Calculated properties

[HSE06] BiCuCl₄ [P2₁/c, monoclinic]: calculated electronic band gap = 3.14 eV
[an optimally tuned hybrid with spin-orbit coupling] Zn₂OH(OH) [Cmc2₁, orthorhombic]: calculated electronic band gap = 4.81 eV
[HSE06] ordered CdTe₀.₂₅S₁.₇₅ [R3, rhombohedral]: calculated electronic band gap = 1.88 eV
[HSE06] Ag₂PbMgS₄ [I4̄, tetragonal]: calculated electronic band gap = 0.93 eV
[HSE06] Y₄Ga₂O₉ [P2₁/c, monoclinic]: calculated electronic band gap = 5.33 eV
[r2SCAN0] BiMg15ScSi7O32 [Cm]: calculated electronic band gap = 5.60 eV
[r2SCAN] KY₂Th₆Al₁₄Te₂ [P6̄m2, hexagonal]: calculated electronic band gap = 0.00 eV
[HSE06] ordered Rb₀.₂₅Li₀.₇₅O [C2/m, monoclinic]: calculated electronic band gap = 3.89 eV